Calculated properties

crystal, system, theory, remark, reaction energy of the conversion [eV]
unmodified α-Al2O3(0001) surface, "reaction Al* + TiF4(g) → [1 Ti in Al's place, with 1 F adsorbed]* + AlF3(g) at a top Al atom (originally bonded to 3 O), surface unit cell of 1.37 nm²", HSE06-D3(BJ)//r2SCAN+rVV10, not checked against measurements, -0.69
unpassivated MgO(100) surface, "reaction Mg* + SiCl4(g) → [1 Si in Mg's place, with 2 Cl adsorbed]* + MgCl2(g) at a top Mg atom (originally bonded to 5 O), surface unit cell of 1.41 nm²", rev-vdW-DF2//r2SCAN+rVV10, not checked against measurements, -0.25
bare monoclinic ZrO2(-111), "reaction Zr* + 2 BF3(g) → [2 B in Zr's place, with 2 F adsorbed]* + ZrF4(g) at a top Zr atom (originally bonded to 6 O), 1.33 nm² cell", HSE06-D3(BJ)//r2SCAN+rVV10, not checked against measurements, -1.74
bare wz-ZnO(10-10), "reaction Zn* + TiCl4(g) → [1 Ti in Zn's place, with 2 Cl adsorbed]* + ZnCl2(g) at a top Zn atom (originally bonded to 3 O), surface unit cell of 1.34 nm²", RPBE//r2SCAN+rVV10, not checked against measurements, -2.15